monoclinic Mg3In3Ge2 (space group Pm, No. 6)
functional: RPBE
formation energy from the elements: -0.04 eV atom⁻¹

BiSbSeTe2, sheet, two layers, parallel, Te over Sb
functional: r²SCAN+D3(BJ)
remark: doubtful
EA: 4.35 eV

monoclinic CoPdNi2Ge2Si2 (space group Pm, No. 6), periodic 2/2 multilayer
functional: vdW-DF-C09
remark: doubtful: it includes the strain energy of another functional's geometry
formation energy from the elements: -0.42 eV atom⁻¹

orthorhombic Ga3SbPAs (space group Pmm2, No. 25), periodic 1/1 multilayer
functional: PBEsol+D3(BJ)
calculated E_gap: 0.34 eV

cobalt dioxide, 2D slab
functional: LDA
net magnetization: 0.29 Bohr magnetons per atom

tetragonal Sr4As2O (space group I4/mmm, No. 139)
functional: GGA-PBEsol
hole effective mass (harmonic mean over directions): 0.343 m0

orthorhombic ordered Ga0.5Al0.25In0.25Sb (space group Pmm2, No. 25), periodic 3/3 multilayer
functional: SevenNet-0 (machine-learned potential)
formation energy from the elements: -0.14 eV atom⁻¹

rhombohedral Cs2WBr3Cl3 (space group R3m, No. 160), periodic 1/1 multilayer
functional: GGA-PBE
calculated E_gap: 0.00 eV

trigonal lithium aluminum disulfide (space group P3m1, No. 156)
functional: GW (G0W0 from PBE)
calculated E_gap: 3.19 eV

monoclinic ordered MnSTe0.5Se0.5 (space group Pm, No. 6), periodic 1/1 multilayer
functional: rev-vdW-DF2
density ρ: 5.299 g/cm^3
mean NN distance: 2.393 Å
a-axis lattice constant: 5.962 Å
b-axis length: 3.353 Å
unit-cell parameter c: 5.970 Å
lattice parameter β (conventional cell): 92.34 °

trigonal HgPbMg2Se4 (space group P3m1, No. 156), periodic 2/2 multilayer
functional: MS2
formation energy from the elements: -0.76 eV atom⁻¹

TaTiNb2Re4 (space group P2/m), 1 + 1 superlattice
functional: LAK
DOS within ~0.4 eV of EF: 0.479 states/eV per atom